Calculated properties

At the r2SCAN on HSE06 geometries level, Zr on Si's site next to interstitial K in α-quartz SiO2 [P3221] (charge 0, spin 1/2, about C1 symmetry, nucleus: Si with 4 O at 1.58 to 1.63 Å, 3.23 Å from the atom with the most spin) (remark: this charge is never the stable one) shows a N↑ − N↓ in the atom's Voronoi cell of 0.004 electrons.